DFT results

a-SiO2 slab with 4.1 surface OH per nm², reaction [CO2]H* + RuO4 → [CO2]ORuO2(OH)* at a full inhibitor layer of HCOOH (bound by HCOOH + OH* → CHO2* + H2O; 4.1 per nm²), 1.45 nm² cell / r²SCAN+rVV10 (remark: not checked against measurements; one patch of a glass that a learned potential made; the slab has a lower form) / adsorbed-product state energy with respect to the isolated reactants -2.48 eV